Q: What does r2SCAN give for the Ir-Rh-Pt compound Ir2RhPt (space group Pmm2, No. 25)?
A: The electrical resistivity at 300 K is 7.6 μΩ·cm.

Q: What does PBEsol give for Ga5N2As3 (space group I-4m2, No. 119) (remark: without LO-TO splitting)?
A: The highest Γ-point phonon frequency is 479 1/cm.

Q: What does HSE06 give for Sc4PSb3 (space group Cmmm, No. 65)?
A: The N(E) within ~0.2 eV of EF is 0.114 states/eV per atom.

Task: estimate the HSE06 result for chromium aluminum fluoride (CrAlF6) (space group R-3, No. 148).
Answer: formation energy per atom -3.39 eV/atom